Simulation summary

formula & symmetry & case & theory & remark & result \\
\hline
cubic V3Mo & Fm-3m & W_Mo center, on 1 of 8 sublattice sites & LDA & - & density of states N(E) averaged over approximately EF ± 0.4 eV 1.395 states/eV per atom \\
triclinic Sn7Ge3Si4 & P1 & V_Si^{0} center (site 1 of 4), 42-atom host supercell & PBEsol & doubtful: a label or description may not fit the structure that was computed & density of states N(E) averaged over approximately EF ± 0.4 eV 0.232 states/eV per atom \\
tetragonal ScPd5Sb & P4/mmm & Sc_Sb^{0} center, 28-atom host supercell & PBEsol & - & density of states N(E) averaged over approximately EF ± 0.4 eV 0.247 states/eV per atom \\
InAl5 & P2/m & - & PBEsol & doubtful & density of states N(E) averaged over approximately EF ± 0.4 eV 0.370 states/eV per atom \\
orthorhombic La2Cu2O5 & Pbam & - & HSE06 & - & density of states N(E) averaged over approximately EF ± 0.4 eV 0.190 states/eV per atom \\
monoclinic W2As3 & C2/m & Zn_W center (8-fold site), on 1 of 12 sublattice sites & BLYP & - & density of states N(E) averaged over approximately EF ± 0.4 eV 0.416 states/eV per atom \\
6R-TaS2 & - & Pb_Ta center (site 2 of 2), on 1 of 8 sublattice sites & r2SCAN & - & density of states N(E) averaged over approximately EF ± 0.4 eV 0.402 states/eV per atom \\
orthorhombic CrAu5 & Cmmm & - & r2SCAN & - & density of states N(E) averaged over approximately EF ± 0.4 eV 0.331 states/eV per atom; largest local magnetic moment (spin contribution) 3.943 Bohr magnetons \\
cubic NiAl2 & Fm-3m & - & r2SCAN & - & density of states N(E) averaged over approximately EF ± 0.4 eV 0.435 states/eV per atom \\
Y3O & P6322 & neutral O interstitial, 24-atom cell & HSE06 & - & density of states N(E) averaged over approximately EF ± 0.4 eV 0.849 states/eV per atom \\
tetragonal Cr3Ru & P4/mmm & W_Cr center (13-fold site), on 1 of 24 sublattice sites & PBEsol & - & density of states N(E) averaged over approximately EF ± 0.4 eV 1.080 states/eV per atom; degree of spin polarisation around EF 11.50 %; total magnetization of the cell 6.874 Bohr magnetons; largest local magnetic moment (spin contribution) 0.696 Bohr magnetons \\
orthorhombic Y2ZnAl & Amm2 & Li_Zn center, on 1 of 6 sublattice sites & r2SCAN+SOC & - & density of states N(E) averaged over approximately EF ± 0.4 eV 0.912 states/eV per atom \\
tetragonal Ta3Nb2Au & P4/mmm & Nb_Ta^{0} center (next to 4 Au, 4 Nb and 6 Ta), 24-atom host supercell & PBEsol & - & density of states N(E) averaged over approximately EF ± 0.4 eV 0.960 states/eV per atom \\
orthorhombic Ru5CuAl6 & Immm & N_i^{0} center, 24-atom host supercell & HSE12s & - & density of states N(E) averaged over approximately EF ± 0.4 eV 0.198 states/eV per atom \\
Y7Au2Te2 & Imm2 & Cl substituting for Te (8-fold site), 1 in 6 & PBEsol & - & density of states N(E) averaged over approximately EF ± 0.4 eV 0.971 states/eV per atom \\
trigonal Mg2Ge & P31m & V_Ge^{0} center (site 2 of 2), 27-atom host supercell & r2SCAN & - & density of states N(E) averaged over approximately EF ± 0.4 eV 0.247 states/eV per atom \\